Within PBEsol on HSE06 geometries, an O vacancy with added N (charge +4; spin moment 1 μB; 1.7 Å into the amorphous InGaZn4O7 from the interface; nearest its centre are N at 0.0 Å, O at 1.3 Å and O at 1.3 Å) in a stack of Al2O3 on InGaZn4O7 (both amorphous) (remark: atoms' shifts narrowly missed their lab check; one small model of the interface; includes a wider rearrangement of the stack; atoms move off their sites) is found to have a defect-induced chemical shift of the oxygen 1s binding energy (initial state, one atom, lower-valued of 2 environments at 1.3 Å from the defect centre) of 2.57 eV, a defect-induced O 1s XPS binding energy shift in the initial-state approximation for the one atom of the higher-valued of 2 types located 1.3 Å from the center of the defect of 2.90 eV, an initial-state Zn 2p XPS shift produced by the defect at a single atomic site 2.0 Å from its center of 0.94 eV, an initial-state O 1s XPS shift produced by the defect at a single atomic site 2.6 Å from its center of 0.38 eV, an initial-state Zn 2p XPS shift produced by the defect at a single atomic site 2.8 Å from its center of 0.85 eV and an initial-state Al 2p XPS shift produced by the defect at a single atomic site 2.8 Å from its center of 0.81 eV.

An O vacancy with 2 N in place of 2 O beside it (charge +6; 1.3 Å into the amorphous In2O3 from the interface; nearest its centre are O at 2.1 Å, In at 2.3 Å and O at 2.4 Å) in a stack of HfO2 on In2O3 (both amorphous) was studied in PBEsol on HSE06 geometries (remark: atoms' shifts narrowly missed their lab check; one small model of the interface; includes a wider rearrangement of the stack; an unsure alignment; atoms move off their sites), where its initial-state O 1s XPS shift produced by the defect at a single atomic site 2.1 Å from its center equals 0.39 eV, its initial-state In 3d XPS shift produced by the defect at a single atomic site 2.3 Å from its center equals 0.71 eV, its initial-state O 1s XPS shift produced by the defect at a single atomic site 2.4 Å from its center equals 1.06 eV, its initial-state In 3d XPS shift produced by the defect at a single atomic site 2.5 Å from its center equals 0.51 eV, its initial-state O 1s XPS shift produced by the defect at a single atomic site 2.5 Å from its center equals 0.65 eV and its initial-state Hf 4f XPS shift produced by the defect at a single atomic site 2.8 Å from its center equals 0.08 eV.

Interstitial H (charge +1; 0.6 Å into the amorphous SiO2 from the interface; nearest its centre are H at 0.0 Å, O at 1.0 Å and O at 1.4 Å) in a stack of monoclinic HfO2(001) on amorphous SiO2 was studied in PBEsol on HSE06 geometries (remark: atoms' shifts narrowly missed their lab check; one small model of the interface), where its defect-induced chemical shift of the oxygen 1s binding energy (initial state, one atom, lower-valued of 2 environments at 3.2 Å from the defect centre) equals 0.42 eV, its defect-induced O 1s XPS binding energy shift in the initial-state approximation for the one atom of the higher-valued of 2 types located 3.2 Å from the center of the defect equals 0.73 eV, its initial-state O 1s XPS shift produced by the defect at a single atomic site 3.3 Å from its center equals 0.67 eV and its initial-state O 1s XPS shift produced by the defect at a single atomic site 3.4 Å from its center equals 0.42 eV.

Within PBEsol on HSE06 geometries, an O vacancy (charge 0; 3.5 Å into the amorphous Al2O3 from the interface; nearest its centre are Al at 1.5 Å, Al at 1.7 Å and Al at 2.3 Å) in a stack of Al2O3 film on the Ge(001) substrate (remark: atoms' shifts narrowly missed their lab check; one small model of the interface) is found to have an initial-state O 1s XPS shift produced by the defect at a single atomic site 3.4 Å from its center of -0.02 eV, an initial-state Al 2p XPS shift produced by the defect at a single atomic site 3.5 Å from its center of 0.16 eV, an initial-state Al 2p XPS shift produced by the defect at a single atomic site 3.6 Å from its center of 0.17 eV and an initial-state Al 2p XPS shift produced by the defect at a single atomic site 3.7 Å from its center of -0.04 eV.

Within PBEsol on HSE06 geometries, an O vacancy with added H (charge +3; 0.6 Å into the amorphous InGaZnO4 from the interface; nearest its centre are H at 0.0 Å, O at 1.0 Å and O at 2.0 Å) in a stack of SiO2 on InGaZnO4 (both amorphous, model 2) (remark: atoms' shifts narrowly missed their lab check; one small model of the interface; includes a wider rearrangement of the stack; atoms move off their sites; the passivant doesn't stay bonded at the defect) is found to have an initial-state O 1s XPS shift produced by the defect at a single atomic site 1.0 Å from its center of 2.33 eV, an initial-state O 1s XPS shift produced by the defect at a single atomic site 2.0 Å from its center of 0.73 eV, an initial-state Si 2p XPS shift produced by the defect at a single atomic site 2.3 Å from its center of 1.47 eV, an initial-state Zn 2p XPS shift produced by the defect at a single atomic site 2.5 Å from its center of 1.02 eV, an initial-state O 1s XPS shift produced by the defect at a single atomic site 2.6 Å from its center of 0.82 eV and an initial-state Zn 2p XPS shift produced by the defect at a single atomic site 2.7 Å from its center of 0.50 eV.

An O vacancy (charge 0; 3.1 Å into the amorphous SiO2 from the interface; nearest its centre are Si at 1.3 Å, Si at 1.4 Å and O at 2.3 Å) in a stack of Al2O3 on SiO2 (both amorphous) was studied in PBEsol on HSE06 geometries (remark: atoms' shifts narrowly missed their lab check; one small model of the interface), where its initial-state O 1s XPS shift produced by the defect at a single atomic site 2.7 Å from its center equals -0.08 eV, its initial-state Si 2p XPS shift produced by the defect at a single atomic site 3.2 Å from its center equals 0.01 eV, its initial-state O 1s XPS shift produced by the defect at a single atomic site 3.4 Å from its center equals -0.04 eV, its initial-state O 1s XPS shift produced by the defect at a single atomic site 3.5 Å from its center equals 0.07 eV, its initial-state O 1s XPS shift produced by the defect at a single atomic site 3.6 Å from its center equals -0.07 eV and its defect-induced initial-state Al 2p binding-energy shift averaged over 2 atoms 3.8 Å from the defect center equals 0.01 eV.

Within PBEsol on HSE06 geometries, an O vacancy with added 2 H (charge +4; 0.7 Å into the amorphous HfO2 from the interface; nearest its centre are O at 0.4 Å, H at 0.7 Å and Zn at 2.0 Å) in a stack of HfO2 on In3GaZn2O8 (both amorphous) (remark: atoms' shifts narrowly missed their lab check; one small model of the interface; includes a wider rearrangement of the stack; the passivant doesn't stay bonded at the defect) is found to have an initial-state O 1s XPS shift produced by the defect at a single atomic site 3.9 Å from its center of 0.57 eV, an initial-state Zn 2p XPS shift produced by the defect at a single atomic site 4.0 Å from its center of 0.67 eV, an initial-state O 1s XPS shift produced by the defect at a single atomic site 4.0 Å from its center of 0.51 eV, an initial-state O 1s XPS shift produced by the defect at a single atomic site 4.1 Å from its center of 0.62 eV, an initial-state Zn 2p XPS shift produced by the defect at a single atomic site 4.5 Å from its center of 0.37 eV and an initial-state Hf 4f XPS shift produced by the defect at a single atomic site 5.0 Å from its center of 0.62 eV.

Within PBEsol on r²SCAN geometries, Mg on Zr's site (3.2 Å into the monoclinic ZrO2(010) from the electrode's outer plane; nearest its centre are Mg at 0.0 Å, O at 2.0 Å and O at 2.0 Å) in a stack of metal-insulator-metal stack of monoclinic (010) ZrO2 with (001) TiN electrodes and an additional oxygen dose of 5.5 × 10¹⁴ atoms/cm² (remark: atoms' shifts narrowly missed their lab check; one small model of the interface; includes a wider rearrangement of the stack) is found to have a defect-induced chemical shift of the oxygen 1s binding energy (initial state, one atom, lower-valued of 2 environments at 2.0 Å from the defect centre) of -0.37 eV, a defect-induced O 1s XPS binding energy shift in the initial-state approximation for the one atom of the higher-valued of 2 types located 2.0 Å from the center of the defect of -0.17 eV, a defect-induced initial-state O 1s binding-energy shift averaged over 2 atoms 2.1 Å from the defect center of -0.33 eV, an initial-state O 1s XPS shift produced by the defect at a single atomic site 2.2 Å from its center of -0.21 eV, an initial-state O 1s XPS shift produced by the defect at a single atomic site 2.7 Å from its center of 0.01 eV and an initial-state O 1s XPS shift produced by the defect at a single atomic site 2.8 Å from its center of 0.10 eV.